Calculated properties

We ran HSE06 hybrid DFT on the orthorhombic BaDyCuTe₃ (011) surface [Cmcm] (Cu termination above Te, from the bulk band edges) (remark: 4f levels left out) and found that its CBM depth below vacuum is 4.20 eV.

We ran r2SCAN meta-GGA on the (21-30) surface of eta-Cu2In [P63/mmc] (ending in half a plane of Cu over CuIn) and found that its mean in-plane tensile surface stress is 1.9 N/m.

When the (201) surface of bismuthinite (Bi2S3) [Pnma] (ending in S over 2 Bi, from the bulk band edges) is calculated with r2SCAN+rVV10, the valence band maximum below the vacuum level is 5.74 eV.

When a statistically disordered mixed crystal of Cd₀.₇₅Pb₀.₂₅Se [P6₃mc] is calculated with r2SCAN+rVV10 (remark: The cell didn't keep the structure that is given, since its atoms moved up to 1.0 Å from their sites, so its values are those of a distorted form), the ΔHf is -0.63 eV per atom.

We ran r2SCAN+rVV10 with HSE06 band edges on a Li interstitial in beta-tellurium(IV) oxide [Pbca] (at the chemical potential limit most favorable to the defect) (remark: further charges may be stable) and found that its formation energy in the +1 charge state with the Fermi level at the valence band maximum is -1.23 eV and its formation energy in the 0 charge state with the Fermi level at the valence band maximum is 1.72 eV.

When the triclinic SrMo₆Se₄S₄ (100) surface [P1] (a half layer of Sr termination above Se and, on the other side, a half layer of Sr termination above S) is calculated with r2SCAN meta-GGA, the mean surface energy γ is 0.54 J m-2 and the mean tensile surface stress τ (in-plane average) is -0.6 N/m.

We ran r2SCAN meta-GGA on dilute-limit W incorporation in η2-CuAl [C2/m] (remark: it replaces Cu) and found that its enthalpy of dissolution per solute atom at saturation is 1.54 eV and its solute misfit volume is 9.4 Å³ per solute atom.

We ran r2SCAN meta-GGA on the orthorhombic CdZnO₂ (110) surface [Pna2₁] (ZnO termination above ZnO and, on the other side, O termination above Zn) and found that its mean surface energy γ is 1.05 J m-2 and its mean tensile surface stress τ (in-plane average) is -0.7 N/m.